crystal	space group	case	method	remark	surface energy per unit area [J/m^2]
V₄Ni₂P₃ (vanadium nickel phosphide)	Amm2, #38	(010)-oriented surface, 20.9 Å thick layer	HSE06	doubtful: it includes the strain energy of another functional's geometry	2.15
La-Rh-Pd compound La₂Rh₂Pd	P4/mbm, #127	(100)-oriented surface, 11.0 Å thick layer	optB86b-vdW	doubtful: it includes the strain energy of another functional's geometry	1.34
Pt2Ni5Ga2	C2/m	(100) surface, 10.5 Å film	PBEsol	-	2.29
SrCa5S6	C2/m	(010) surface, 6.0 Å film	r2SCAN+D3(BJ)-ATM	-	1.25
Pd-Al compound Pd₆Al₅	Immm, #71	(001)-oriented surface, 6.4 Å thick layer	HISS	doubtful: it includes the strain energy of another functional's geometry	1.40
TaSi₂C₃(110) slab	Cmc2₁, #36	4.9 Å thick layer	r2SCAN+SOC	-	2.41
La₂AsSe(110) slab	P4/mmm, #123	15.2 Å thick layer	HISS	doubtful: it includes the strain energy of another functional's geometry	0.59
In₂F₃ (indium fluoride)	C2/m, #12	(010)-oriented surface, 6.5 Å thick layer	PBEsol	-	0.28